{"compound": "tetragonal ZrPd2Au", "space_group": "I4/mmm, #139", "system": "Cu on the Pd site, 1 out of 16", "method": "HSE", "substitutional energy [eV]": 1.26}
{"compound": "LiNbO3-type LiTaO3", "system": "Co on the Ta site, 1 out of 8", "method": "B1WC", "total spin magnetic moment of the cell [μB]": 2, "largest atomic spin magnetic moment [μB]": 1.268}
{"compound": "tetragonal PtAu4", "space_group": "I4/m, #87", "system": "neutral Pt interstitial, Pt-rich environment, 30 atoms per supercell", "method": "r²SCAN", "formation enthalpy [eV]": 3.52}
{"compound": "SrAs", "space_group": "P-6m2", "system": "(11-20) surface, 7.2 Å film", "method": "r²SCAN", "surface energy per unit area [J/m2]": 0.90}